Simulation summary

DFT (PBEsol) gives Ni2Mn [P-3m1, no. 164] (remark: not the ground state) a ΔEf of 0.08 eV atom⁻¹.
mBEEF predicts that CoNi2InSb [P3m1] has a ΔEf of -0.05 eV atom⁻¹.
DFT (r2SCAN) predicts that Ti6IrPd [Pm-3, no. 200] has a ΔEf of -0.48 eV atom⁻¹.
DFT (r2SCAN) predicts that MgAg2Mn2O6 [R-3] has a ΔEf of -1.71 eV atom⁻¹.